Computed values

We ran PBEsol on a (001) film of IrBiO4 (about 7 Å thick (on the ordered crystal's own axes), with As for the outermost Bi) and found that its average nearest-neighbour interatomic distance is 1.883 Å, its vertical height h between the lowest and highest atoms is 6.380 Å and its nearest-neighbour distance from a substitution site to the rest of the slab is 1.793 Å.
When a (101) film of Ni₄Sn₂Sr (approx. thickness 8 Å, Pd instead of the outermost Ni) is calculated with PBEsol, the average nearest-neighbour interatomic distance is 2.567 Å, the vertical height h between the lowest and highest atoms is 7.859 Å and the nearest-neighbour distance from a substitution site to the rest of the slab is 2.479 Å.
When the (110) surface of Cr4Al (I4/m) (9.0 Å film) is calculated with PBEsol, the average nearest-neighbour interatomic distance is 2.316 Å, the film thickness (nucleus to nucleus) is 8.036 Å and the minimum interatomic distance is 2.117 Å.
When the (10-10) surface of Pd6Sn2Si (P-62m) (12.0 Å film) is calculated with r²SCAN, the average nearest-neighbour interatomic distance is 2.532 Å, the film thickness (nucleus to nucleus) is 10.18 Å and the minimum interatomic distance is 2.401 Å.